{"formula": "N on O's site in amorphous In-Ga-Zn oxide (In:Ga:Zn = 2:1:1)", "case": "charge 0, with N bonded to Zn at 1.90 Å, Zn at 1.92 Å, In at 2.10 Å, In at 2.15 Å", "xc": "r²SCAN", "remark": "a learned potential made the glass", "Bader charge q_Bader of that N [e]": -1.25}
{"formula": "Ni adatom on Ni/Si-terminated fluorite NiSi2(110)", "case": "without surface reconstruction", "xc": "PBEsol", "remark": "the same calculation in r2SCAN missed its lab check on pure metals' adatoms; which defect holds an off-stoichiometry is unsure; a lower path may exist; this ideal face wouldn't be stable in equilibrium", "diffusion activation energy Q = E_f + Em across [-110], stoichiometric crystal at 300 °C [eV]": 2.59}
{"formula": "CCC adsorbed on Si-terminated IrSi(011) (axes b < a < c)", "xc": "rev-vdW-DF2", "q_ads (Bader) [e]": -1.76, "work function change upon adsorption at one adsorbate per 1.57 nm² [eV]": 0.10, "highest harmonic wavenumber of the adsorbate [cm⁻¹]": 1619}
{"formula": "m-ZrO2 (110) slab in vacuum (P21/c, 8 cation layers)", "case": "substitutional NH on O sites, 1 per side per 39 Å² cell", "xc": "one-shot HSE06 on r²SCAN+rVV10 orbitals and geometries", "remark": "this method missed its lab check; sensitive to the arrangement of H; the k-mesh can miss a band edge", "IP (bulk VBM, average of both sides) [eV]": 6.55}
{"formula": "monoclinic HfO2", "sg": "P21/c", "case": "C on O's site next to a vacancy of O, charge +1, spin 1/2, on the O site with 4 Hf at a mean 2.20 Å and the O site with 3 Hf at a mean 2.08 Å, about C1 symmetry, nucleus: Hf with 6 O at 2.05 to 2.23 Å and 1 C at 2.34 Å, 2.34 Å from the atom with the most spin", "xc": "HSE06", "remark": "this charge is never the stable one; the isotropic part lacks core polarization", "A_iso(¹⁷⁷Hf) [MHz]": 81.0, "axial part (A∥ − A_iso)/2 of the ¹⁷⁷Hf hyperfine tensor [MHz]": 12.3}
{"formula": "clean (100)-oriented TiN surface", "case": "reaction HexSH → SH* + C6H13* (HexSH = hexanethiol), 1.16 nm² slab cell, gas phase at 10 Pa", "xc": "transition-state theory on r²SCAN+rVV10", "remark": "this method missed its lab check on sticking probabilities; crowded by its periodic images; with estimated vibrations", "base-10 logarithm of the Arrhenius A factor for reaction from the adsorbed precursor state in s⁻¹ at 250 °C": 12.8, "common logarithm of the forward reaction rate coefficient (per second, from the adsorbed state) at 250 °C": 4.0}
{"formula": "bond-breaking step that turns adsorbed CH3CCHN(CH3)CH3 into adsorbed CH3CCN(CH3)CH3 plus hydrogen adatom on Al/Ni-terminated NiAl(110)", "xc": "r²SCAN+rVV10//rev-vdW-DF2", "remark": "not checked against measurements", "ΔE_rxn (species adsorbed separately) [eV]": -0.04}
{"formula": "bare NiSi(010), in the setting Pnma, whose b is the shortest axis", "case": "tricarbonyl(trimethylenemethane)ruthenium adsorbed on a full inhibitor layer of aniline (bound by aniline → C6H6N* + H*; 2.7 per nm²), less one molecule per cell,, 1.13 nm² cell", "xc": "transition-state theory on rev-vdW-DF2//r²SCAN+rVV10", "remark": "not checked against measurements; the slab has a lower form; with estimated vibrations", "Arrhenius activation energy for molecular desorption (250 °C) [eV]": 0.67, "lg(k_des/s⁻¹), molecular desorption, T = 150 °C": 9.6, "lg(k_des/s⁻¹), molecular desorption, T = 250 °C": 11.1, "lg(k_des/s⁻¹), molecular desorption, T = 350 °C": 12.1}
{"formula": "isolated neutral Al–K atom pair", "case": "lowest-energy state found, with respect to the isolated atoms", "xc": "scalar-relativistic Hartree-Fock", "remark": "not checked against measurements", "pair interaction energy at an interatomic distance of 0.125 Å [eV]": 12280.1, "pair interaction energy at an interatomic distance of 0.15 Å [eV]": 8958.7, "pair interaction energy at an interatomic distance of 0.2 Å [eV]": 5171.7, "pair interaction energy at an interatomic distance of 0.25 Å [eV]": 3251.6, "pair interaction energy at an interatomic distance of 0.3 Å [eV]": 2205.6, "pair interaction energy at an interatomic distance of 0.35 Å [eV]": 1596.6}
{"formula": "t-Hf0.25Zr0.75O2:Y (P42/nmc) with 12.5% Y on the cation sublattice and 3.12% charge-compensating V_O on the O sublattice", "case": "zero stress, one Zr21Hf7Y4O62 special quasirandom structure (SQS)", "xc": "r²SCAN+rVV10", "remark": "the tetragonal cell is distorted, and is tetragonal only on average", "effective coordination number of Y": 7.8, "average bond distance of Y to its bonded neighbors [Å]": 2.331, "effective coordination number of Zr": 6.7, "average bond distance of Zr to its bonded neighbors [Å]": 2.154, "effective coordination number of Hf": 6.7, "average bond distance of Hf to its bonded neighbors [Å]": 2.135}
{"formula": "HCl adsorbed on Mo(110) precovered with 8.9 Cl per nm²", "case": "1.12 nm² cell", "xc": "rev-vdW-DF2", "d_Cl–H of the adsorbed species [Å]": 1.30}
{"formula": "organosilicate glass (SiCOH) with one methyl group to each Si (modelled as Si22C22O33H66)", "case": "one H2O molecule", "xc": "transition-state theory on r²SCAN+rVV10", "remark": "not checked against measurements; the glass is a bond-switching model; may hold only below about 10^4 Pa; uncertain by an order of magnitude or more; a real film may be far more permeable; in some cells a lower path may be missing", "log10 of the permeability coefficient in mol/(m·s·Pa) at infinite dilution and 25 °C, median over 5 simulation cells": -13.4}
{"formula": "CCO* dissociation to C2* + O* at the (111) surface of copper", "xc": "optB88-vdW//rev-vdW-DF2", "remark": "the same calculation in rev-vdW-DF2 missed its lab check", "reaction barrier measured from the adsorbed reactant [eV]": 3.09}
{"formula": "amorphous InGaZnO4", "case": "O atom (bonded to 1 Ga and 3 Zn; 3.32 Å from the defect) at an O vacancy (charge +2; the missing O was bonded to 1 In, 2 Ga and 1 Zn; nearest metals In at 2.3 Å, Zn at 2.3 Å, Ga at 2.4 Å, Ga at 2.7 Å and Ga at 2.9 Å)", "xc": "r²SCAN", "remark": "not checked against measurements; a learned potential made the glass; includes a lasting rearrangement of the glass; without the cell's charged background, about 0.2 eV higher per unit of positive charge; with the core hole its sign may differ", "O 1s XPS binding energy shift (initial-state approximation) referenced to the mean of all O sites in the defect-free film [eV]": -0.01, "initial-state contribution to the O 1s binding energy shift, referenced to the same atom with no defect present [eV]": -0.47}
{"formula": "La on Ti's site in a stack of monoclinic HfO2(001) between Ti3AlC(001) electrodes", "case": "in the electrode's outer plane at interface 1, at a site bonded to 4 Al + 1 C + 1 O, 7.5×10¹³ per cm²", "xc": "r²SCAN", "remark": "one site in one model", "distance from the La atom to its nearest bonded neighbour, O [Å]": 2.41, "net atomic charge of La from Bader analysis [e]": 1.22}
{"formula": "an In vacancy with added 3 H near the interface of amorphous Al2O3 on amorphous In3GaZn2O8", "case": "2.3 Å into the amorphous In3GaZn2O8 from interface 1", "xc": "TASK", "remark": "one site in one model; shallow levels aren't counted", "stable defect charge at EF − EV = 0, with EV that of a-In3GaZn2O8 [e]": 2, "stable defect charge for the Fermi level at the bottom of the conduction band of amorphous In3GaZn2O8 [e]": 0.00}